Calculations on bulk BAs (F-43m) in which 1.56% of the boron sites are occupied by zinc (impurity density 5.7×10²⁰ cm⁻³) (non-SOC calculation, ordered array of neutral impurities, host at its undoped r2SCAN lattice constants) with HSE06 on r²SCAN geometries (remark: not checked against measurements) yield a number of free holes per dopant of 1 and a calculated band gap of the undoped host of 1.826 eV.
With HSE06 on r²SCAN geometries, we obtain for heavily Cd-doped InAlP2 (P-4m2) with 6.25% substitution on the Al sublattice (6.8×10²⁰ cm⁻³) (ordered alloy, periodic dopants in charge state q = 0, undoped lattice parameters from r2SCAN, w/o SOC) (remark: not checked against measurements) a number of free holes per dopant of 1 and a calculated band gap of the undoped host of 2.267 eV.
Calculations on CdTe (F-43m) with P on 3.12% of the Te sites (4.5×10²⁰ cm⁻³) (periodic array of neutral dopants, at the undoped r2SCAN+rVV10 lattice, no spin-orbit coupling) with LAK on r²SCAN geometries (remark: not checked against measurements) yield a number of free holes per dopant of 1.
With TASK on r²SCAN geometries, we obtain for heavily sodium-doped ZnSe (F-43m, 1.4×10²¹ dopant atoms/cm³ on 6.25% of the zinc sites) (non-SOC calculation, ordered array of neutral impurities, host at its undoped r2SCAN lattice constants) (remark: not checked against measurements) a number of free holes per dopant of 1.
With TASK on r²SCAN geometries, we obtain for bulk GaSb (F-43m) in which 3.12% of the gallium sites are occupied by beryllium (impurity density 5.5×10²⁰ cm⁻³) (ordered neutral dopants, r2SCAN+rVV10 lattice parameters of the pristine host, spin-orbit coupling neglected) (remark: not checked against measurements) a number of free holes per dopant of 1.
With r2SCAN meta-GGA, we obtain for InAlP2 (P-4m2) at a substitutional Be doping level of 1.4×10²¹/cm³ (12.5% of In positions) (ordered alloy, periodic dopants in charge state q = 0, undoped lattice parameters from r2SCAN, w/o SOC) (remark: not checked against measurements) a number of free holes per dopant of 1.
With TASK on r²SCAN geometries, we obtain for heavily C-doped GaAlAs2 (P-4m2) with 1.56% substitution on the As sublattice (3.4×10²⁰ cm⁻³) (ordered alloy, periodic dopants in charge state q = 0, undoped lattice parameters from r2SCAN, w/o SOC) (remark: not checked against measurements) a number of free holes per dopant of 1.
With r2SCAN meta-GGA, we obtain for bulk GaAs (F-43m) in which 3.12% of the gallium sites are occupied by calcium (impurity density 6.9×10²⁰ cm⁻³) (non-SOC calculation, ordered array of neutral impurities, host at its undoped r2SCAN lattice constants) (remark: not checked against measurements) a number of free holes per dopant of 1.
With HSE06 on r²SCAN geometries, we obtain for heavily beryllium-doped AlSb (F-43m, 1.1×10²¹ dopant atoms/cm³ on 6.25% of the aluminum sites) (ordered neutral dopants, r2SCAN+rVV10 lattice parameters of the pristine host, spin-orbit coupling neglected) (remark: not checked against measurements) a number of free holes per dopant of 1 and a calculated band gap of the undoped host of 1.738 eV.
Calculations on heavily beryllium-doped BAs (F-43m, 2.3×10²¹ dopant atoms/cm³ on 6.25% of the boron sites) (non-SOC calculation, ordered array of neutral impurities, host at its undoped r2SCAN lattice constants) with HSE06 on r²SCAN geometries (remark: not checked against measurements) yield a number of free holes per dopant of 1 and a calculated band gap of the undoped host of 1.820 eV.
Calculations on bulk InSb (F-43m) in which 6.25% of the indium sites are occupied by magnesium (impurity density 9.0×10²⁰ cm⁻³) (ordered neutral dopants, r2SCAN+rVV10 lattice parameters of the pristine host, spin-orbit coupling neglected) with LAK on r²SCAN geometries (remark: not checked against measurements) yield a number of free holes per dopant of 1.
With LAK on r²SCAN geometries, we obtain for C_N-doped cubic BN (F-43m) at 3.12% N-site occupancy (2.7×10^21 cm^-3) (neutral impurities periodically arranged on sites of -43m symmetry, undoped crystal's r2SCAN cell dimensions, no spin-orbit interaction) (remark: not checked against measurements; another form is close in energy, and other methods may prefer it) a number of free holes per dopant of 1.
Calculations on InAlP2 (P-4m2) at a substitutional Cd doping level of 1.4×10²¹/cm³ (12.5% of In positions) (ordered alloy, periodic dopants in charge state q = 0, undoped lattice parameters from r2SCAN, w/o SOC) with LAK on r²SCAN geometries (remark: not checked against measurements) yield a number of free holes per dopant of 1.
Calculations on GaAlAs2 (P-4m2) at a substitutional Mg doping level of 1.4×10²¹/cm³ (12.5% of Al positions) (ordered alloy, periodic dopants in charge state q = 0, undoped lattice parameters from r2SCAN, w/o SOC) with r2SCAN meta-GGA (remark: not checked against measurements) yield a number of free holes per dopant of 1.